Calculated properties

| compound | space group | method | remark | N(E) within ~0.2 eV of E$_{F}$ [states/eV per atom] |
|---|---|---|---|---|
| Tl$_{3}$Ge | P6$_{3}$/mmc | r²SCAN | doubtful | 0.539 |